DFT results

InGaZnO4 in a low-density amorphous state at 5.24 g/cm³, O atom (bonded to 1 In, 1 Ga and 1 Zn at 1.87 to 2.06 Å), defect-free, quenched sample 5
functional: HSE06 on r²SCAN geometries
remark: such values missed their lab check; a learned potential made the glass
NQCC C_Q for ¹⁷O: 5.20 MHz